DFT results

| compound | space group | case | functional | remark | result |
|---|---|---|---|---|---|
| A-La2O3 | - | Mn_La center, charge +1, spin 3/2, about Cs symmetry, nucleus: Mn with 4 O at 1.76 to 1.83 Å, part of the defect and with the most spin | r2SCAN on HSE06 geometries | this charge is never the stable one | spin density integrated over the atom's Voronoi cell 2.655 electrons |
| pair of identically oriented GaS monolayers stacked as AbbA BccB | - | at -2% biaxial strain, sites lettered from the bottom, anions in capitals | LDA | not checked against measurements | van der Waals gap (distance between facing atomic planes) 3.049 Å; dipole potential step (upper vacuum relative to lower vacuum) -24.9 mV; rigid-layer shear (C) mode frequency 16.0 cm-1; interlayer breathing mode frequency in the rigid-layer approximation 29.0 cm-1; average electrostatic potential at the top-layer atoms relative to the bottom-layer atoms -24.7 mV |
| the reaction SiH3CH3* → CH3* + SiH3* on Si-terminated CoSi2(111) precovered with 5.4 CH3 per nm² | - | 1.12 nm² cell | harmonic transition-state theory on r2SCAN+rVV10//rev-vdW-DF2 | the same calculation in rev-vdW-DF2 missed its lab check on clean surfaces' barriers; the surface itself rearranges; the layer rearranges into a lower form than its reference | log10 of the site-normalized backward rate constant in s⁻¹ at unit coverages, 300 °C -11.7 |
| cyclic adsorbate cyclo[CCHCH(O)CHCH] on an Ir(100) slab | - | - | r2SCAN+rVV10//rev-vdW-DF2 | the same calculation in rev-vdW-DF2 missed its lab check | reaction energy to form it from the gases H2O, CH4 and H2 5.35 eV |
| amorphous InGaZnO_x (In/Ga/Zn molar ratio 3/1/2) | - | O atom (bonded to 3 In and 1 Zn; 2.56 Å from the defect) at interstitial H (charge +1; as a hydroxyl; nearest metals Zn at 2.4 Å, In at 2.5 Å, Zn at 2.7 Å, In at 2.8 Å and Ga at 2.8 Å) | r²SCAN | not checked against measurements; a learned potential made the glass; without the cell's charged background, about 0.2 eV higher per unit of positive charge; with the core hole its sign may differ | O 1s binding energy shift in the initial-state approximation, relative to the O mean in the pristine film -0.16 eV; initial-state contribution to the O 1s binding energy shift, referenced to the same atom with no defect present 0.07 eV |
| indium zinc oxide (amorphous, 5 In per 1 Zn) | - | In atom (bonded to 4 O; 2.84 Å from the defect) at an O vacancy (charge +2; the missing O was bonded to 4 In; nearest metals In at 2.3 Å, In at 2.7 Å, In at 2.7 Å, In at 2.8 Å and In at 3.4 Å) | HSE06 on r2SCAN geometries | such values missed their lab check, which had only other elements; a learned potential made the glass | ¹¹⁵In nuclear quadrupole coupling constant (C_Q) 248 MHz |
| wurtzite ZnO | P63mc | Ag on Zn's site next to a vacancy of Zn, net spin 2 μB at charge +1 and 1 μB at charge 0 | HISS | the spin is unsure; a lower electronic state was found; such values missed their lab check | E_em for electron capture at q = +1 (vertical, if radiative) 1.62 eV; optical ionization energy (vertical) for hole detrapping from charge +1 1.84 eV |
| amorphous Ga-Zn oxide (Ga:Zn = 1:1) | - | O atom (bonded to 2 Ga and 2 Zn at 1.91 to 2.01 Å), defect-free, quenched sample 8 | r2SCAN with semicore states | such values missed their lab check; a learned potential made the glass; the sign means little, as η is near 1 | ¹⁷O quadrupole coupling C_Q (eQV_zz/h) 1.94 MHz |
| near-interface Ge vacancy in SiO2/Si0.75Ge0.25(110) (Si0.75Ge0.25 pseudomorphic to Si) | - | 2.6 Å into the Si0.75Ge0.25 from interface 2, at a site bonded to 4 Si | TASK | one site in one model; includes a wider rearrangement of the stack; the defect moves or rebonds away from this site; not converged with the cell's size; the same calculation in HSE06 missed its lab check | 0/-1 CTL relative to the Si0.75Ge0.25 VBM 0.39 eV |
| bare AlN(10-10) | - | etch step SF6(g) → 3 F (each on 1 Al) + SF3 (on 1 N) (SF6 breaking its S-F bond), 0.93 nm² cell | r2SCAN+rVV10 | charges from the smooth valence density | Σq_Bader (gas-derived atoms, TS) -0.31 e; sum of the Bader charges of the atoms from the gas phase (products adsorbed) -2.12 e |
| subsurface interstitial S under the Al/Rh-terminated RhAl(110) surface | - | 1.3 S atoms/nm², most stable site 2.15 to 4.3 Å deep | RPBE on rescaled rev-vdW-DF2 geometries | the same calculation in rev-vdW-DF2 missed its lab check on pure metals; metastable, as a structure with a displaced host atom lies lower | E_abs(S) relative to gas-phase H2S minus H2 (negative = energetically favorable) 5.01 eV; energy relative to the S adatom 6.12 eV |
| amorphous InGaZnO_x (In/Ga/Zn molar ratio 1/3/2) | - | Ga atom (bonded to 5 O at 1.85 to 2.16 Å), defect-free, quenched sample 8 | LAK on r2SCAN geometries | such values missed their lab check; a learned potential made the glass | gallium-71 quadrupolar coupling C_Q 16.5 MHz |
| hydroxylated (101) surface of α-cristobalite SiO2, 4.9 OH nm⁻², all single silanols | - | reaction O-Sb(OEt)2* + Sb(SiMe3)3 → O-Sb(OEt)(Sb(SiMe3)2)* + SiMe3(OEt) (ligand swap with a co-reactant; following O-H* + Sb(OEt)3 → O-Sb(OEt)2* + EtOH; the grafted Sb is bonded to one O of the surface), 1.63 nm² cell | RPBE//r2SCAN+rVV10 | not checked against measurements | precursor-state adsorption energy before reaction (negative = bound) 0.67 eV; net reaction energy including product desorption, from separated reactants to separated products -0.38 eV; overall reaction energy at the best site found, separated reactants to separated products -0.70 eV; reaction energy excluding product desorption (separated reactants to adsorbed products) 1.26 eV |
| MgZnO2 | Pmc21 | interstitial Pd, an ordered alloy | DD-RSH-CAM | a lower state may be missing; a further charge may be stable; this method missed its lab check | highest stable defect charge state 4 e; lowest stable net charge 0.00 e |
| near-interface Si vacancy with added H at HfO2 on Si(001) | - | 3.1 Å into the Si from interface 1, the upper (001) face of Si against HfO2 | TASK | one site in one model; one charge is only metastable; the same calculation in HSE06 missed its lab check | energy of the -1/-2 charge transition level above the valence-band maximum of silicon 1.34 eV |
| amorphous In-Ga-Zn oxide (In:Ga:Zn = 2:3:1) | - | Ga atom (with a share of the trapped electrons; neighbours O at 1.93, 1.97, 2.04 and 2.25 Å; nearest metal Ga at 2.38 Å; 4.48 Å from the defect) at interstitial H (charge -1; as a hydroxyl; nearest metals Ga at 2.1 Å, Ga at 2.3 Å, In at 2.4 Å, Zn at 2.7 Å and Zn at 3.2 Å) | r²SCAN | such values missed their lab check; a learned potential made the glass; the structure isn't a minimum in HSE06; metals trap two of the electrons, and in HSE06 such forms are almost never as stable as charge +1 | gallium-71 quadrupolar coupling C_Q -13.6 MHz; asymmetry parameter η of the electric field gradient tensor 0.76 |